DFT results

1. NbW5 (space group Cmmm): PW91 volume 16 Å³ per atom
2. MnBPO5 (space group P3121): PBE+U largest single-site spin moment (m_max) 4.680 Bohr magnetons